Calculated properties

formula & symmetry & system & functional & remark & result & expt. \\
\hline
rhombohedral magnesium titanium nitride MgTiN2 & R-3m, rhombohedral & - & TM & - & V/N 9.8 Å³/atom & - \\
cubic tantalum carbide Ta2C & Fd-3m, cubic & - & PET-MAD-S 1.6 (machine-learned potential) & - & heat of formation -0.64 eV atom⁻¹ & Ta2C (P-3m1): formation enthalpy = -51 kcal/mol (298 K) \\
hexagonal cesium potassium palladium germanide CsKPdGe2 & P-6m2, hexagonal & - & TM & - & V/N 40.8 Å³/atom & - \\
CsCl-type RuTi & - & -4.5% axial strain in the [111] direction & DFT-HSE06 & without LO-TO splitting & highest-frequency Γ mode without LO–TO splitting 269 cm⁻¹ & - \\